DFT results

Calculations on the reaction N2H4 → NHNH2* + H* (dissociative adsorption) on bare Ru(0001) (1.01 nm² cell) with r2SCAN+rVV10 yield a transition-state interatomic distance of the H–N bond broken in the reaction of 1.51 angstrom and a νi(TS), lower bound of 1272 cm⁻¹.
With DD-r2SCAN, we obtain for a pair made of the hydrogen interstitial and the hydrogen interstitial (H_i–H_i) in m-hafnium dioxide (total magnetization (μB): 1 for q = -1, 0 for q = -2, metastable minimum for q = -1) (remark: one charge is never the lowest (negative U); it has rearranged away from the named sites; the pair isn't bound at some charges; the carrier changes its orbital on the way; the host also self-traps holes; from an extrapolated curve; such barriers missed their lab check, and real ones can be far lower) a hole capture barrier Eb (classical, CCD, initial charge state q = -2) of 0.47 eV.
With r2SCAN ΔSCF on r2SCAN+rVV10 geometries, we obtain for a C atom (in C4F6; bonded to 2 F and C, and to O of the surface) of reacted hexafluorobutadiene (inserted into a surface Si-O bond) on dried amorphous SiO2, with strained, exposed Si and 1.4 free OH per nm² (coverage 0.69 per nm²) (remark: not checked against measurements; one small patch, and a learned potential made the glass; the surface is metastable, as it has a lower form; other products may be lower) a C 1s core-level shift (CLS) from the line of C with bonds to 2 F and to C in gas-phase C4F6 of 1.20 eV, an initial-state C 1s binding energy shift with respect to C bound to 2 F and another C in gaseous C4F6 of 1.65 eV and a core-hole screening contribution to the C 1s binding energy shift with respect to C bound to 2 F and another C in gaseous C4F6 of -0.45 eV.
Calculations on a pair made of interstitial oxygen and a hafnium dopant on an indium site (O_i–Hf_In) in monoclinic IGZO (InGaZnO4) (P2/m, #10) (ordered cation sublattice, most stable configuration taken separately for each charge state) with HSE06 (remark: the supercell may bias an open shell's anisotropy; not checked against measurements) yield a variation in defect formation energy with Fermi level at the top of the valence band, charge state +2, isotropic volume change of -1.5% of 259 meV, a variation in defect formation energy with Fermi level at the top of the valence band, charge state +2, isotropic volume change of +1.5% of -253 meV, a change in defect formation energy at -2% biaxial strain in the (001) plane for charge state +2, with the Fermi level at the VBM of -290 meV, a strain-induced shift in formation energy for charge state q = +2 with EF at the valence band maximum, uniaxial stress along [100], ε = -1% of 5 meV and a strain-induced shift in formation energy for charge state q = +2 with EF at the valence band maximum, uniaxial stress along [100], ε = +1% of -6 meV.
Calculations on an O vacancy holding one H in amorphous In2O3 (charge +1, with H bonded to In at 1.91 Å, In at 2.06 Å, In at 2.36 Å, and 2.76 Å from the nearest O) with r2SCAN (remark: a learned potential made the glass; this method's wavenumbers just missed their lab check) yield a highest harmonic wavenumber of H of 1394 cm⁻¹ and a Bader charge of H of -0.50 e.
With r2SCAN, we obtain for H interstitial in amorphous Ga-Zn-O (Ga:Zn = 1:1) (number of atoms: 162, sample index: 6) (remark: a learned potential made the glass; not checked against measurements) a mean energy over all O sites relative to the most stable form found, charge +1 of 0.82 eV and a standard deviation of the O-site energies, all sites, +1 charge state of 0.40 eV.
Calculations on Be-doped rutile TiO2 with 1 Be replacing Ti and 2 interstitial H per 16 formula units (most stable configuration found, cell and ions fully relaxed, P1 symmetry, ideal rutile axes (a ≤ b)) with LDA (remark: not checked against measurements; the rutile cell is partly reconstructed; the rutile cell can't hold a distortion that may lower it; the cell is polar, so this may be a frozen ferroelectric's response; undoped rutile TiO2 comes out much too soft; includes local shifts around the defects) yield a polarization estimated from nominal ionic charges of 15.5 μC/cm².
With harmonic transition-state theory on r2SCAN+rVV10//rev-vdW-DF2, we obtain for the reaction MoN* → Mo* + N* on Mo(110) (remark: the same calculation in rev-vdW-DF2 missed its lab check on barriers) a log10(kf/s⁻¹) at 200 °C of 7.8, a log10(kf/s⁻¹) at 300 °C of 8.7, a log10(kf/s⁻¹) at 400 °C of 9.4 and a log10 of the backward rate constant in site⁻¹ s⁻¹ at 300 °C and unit coverages of 8.5.
Calculations on the reaction Mo(CO)5* + H2 → Mo(CO)5(H2) (which leaves the surface) on β-Si3N4(0001) with 6.0 OH and 6.0 NH per nm², carrying the product of Mo(CO)6 → Mo(CO)5* + CO (1.50 nm² cell) with r2SCAN+rVV10 (remark: the saddle may be that of another motion; the slab has a lower form) yield a Bader atomic charge of the O atom taking part in the reaction, at the transition state of -1.47 e and a Bader atomic charge of the Mo atom taking part in the reaction, at the transition state of 1.39 e.
Calculations on a fluorine dopant on an oxygen site (F_O) in rutile stannic oxide (P42/mnm, #136) (defect charge +1, conc. 1E20 cm-3, w/o free-carrier scattering, directional avg.) with PBEsol (partly with r2SCAN force constants) + T-matrix and Boltzmann transport (remark: the same calculation in r2SCAN missed its lab check on dopants that give free carriers; the defect's scattering is probably a little low) yield a phonon thermal conductivity degradation (T = 300 K) of 8.1 % and a defect contribution to the thermal resistivity at 300 K of 2.3 m K/kW.
Calculations on the band of the antisymmetric deformation of CH3 bonded to C (mixed with the scissor of CH2 bonded to C and N; antisymmetric deformation of CH3 bonded to N; 7 modes per cell) at the reacting site after the step O-H* + Hf(NEtMe)4 → O-Hf(NEtMe)3* + HNEtMe on Si(100)-(2×1), with one OH and one H on each dimer, and every OH on the same side of the row (1.2 nm² cell) with PBEsol (remark: not checked against measurements; the product may have lower forms; rough, from few k-points) yield an integrated IR absorption intensity per cell, summed over both in-plane polarisations of 61 km/mol.
Calculations on the reaction Ge2H6(g) → GeH3* + GeH3* (dissociative adsorption) at the two atoms of one dimer (bare Si and bare Si) on Si(001)-2×1 with H background coverage around the reaction site and one Sb surface atom at the nearest like site not bonded to that site (H-free Sb, 2.36 nm² cell) with r2SCAN+rVV10 (remark: not checked against measurements) yield a precursor-state adsorption energy before reaction (negative = bound) of -0.55 eV and an overall reaction energy, from the separated reactants to the product of -2.70 eV.
Calculations on a C atom (bonded to 2 O, and to O of the surface) of intact adsorbed CO2 on clean α-Al2O3(0001) (coverage 0.73 × 10¹⁴ cm⁻²) with r2SCAN ΔSCF on r2SCAN+rVV10 geometries (remark: less sure, as electrons probably drifted into a level that the hole pulls down) yield a C 1s BE (vs. E_vac of the adsorbate-free surface, one-point calibration to experiment) of 295.84 eV.
With harmonic transition-state theory on rev-vdW-DF2, we obtain for the reaction AlH2I* → AlHI* + H* on Al-terminated Al3Ta(110) (remark: this method missed its lab check on barriers) a log10(kf/s⁻¹) at 200 °C of 6.2, a log10(kf/s⁻¹) at 300 °C of 7.5, a log10(kf/s⁻¹) at 400 °C of 8.5 and a log10 of the reaction probability per incident gas molecule at 300 °C of 0.0.
With B2GP-PLYP-D3(BJ)//ωB97X-D3(BJ), we obtain for the gas-phase dissociative ionization e⁻ + V(NEtMe) → V + NEtMe⁺ (rearranged) + 2 e⁻ (remark: not checked against measurements; a ground state's spin is unsure) a 0 K thermochemical threshold energy of 7.95 eV.
Calculations on Cu on W's site at the coherent twin boundary on (112) in W (Im-3m) with RPBE on r2SCAN geometries (remark: not checked against measurements) yield a segregation energy at the site closest to the fault plane (negative = bound) of 0.028 eV and an E_seg at the most stable site near the fault, negative for binding of -0.460 eV.